At the PET-OMat-S (machine-learned potential) level, Ta4CrMn (space group Amm2) shows a volume of 15.9 A^3/atom.
At the BEEF-vdW level, Y8TeSeS6 (space group Immm) shows a volume of 22.8 A^3/atom.
At the r2SCAN+D4 level, Cu5Al (space group P-62m) shows a volume of 11.7 A^3/atom.
According to PBEsol, CaIrIn₄ (space group Pmma) has a volume of 22.7 A^3/atom.